{"formula": "alpha-NbO(PO4)", "case": "(001) slab", "xc": "r²SCAN", "ionisation potential (IP) with the slab's exchange-correlation functional [eV]": 9.31, "electron affinity calculated with the slab's functional [eV]": 5.49}
{"formula": "wurtzite GaP", "sg": "P63mc, hexagonal", "case": "(10-10) slab, atoms: as cut", "xc": "r2SCAN+rVV10", "ionisation potential (IP) with the slab's exchange-correlation functional [eV]": 5.13, "electron affinity calculated with the slab's functional [eV]": 3.41, "expt.": "GaP (F-43m): ionisation energy = 6.01 eV, electron affinity = 4 eV (300 K)"}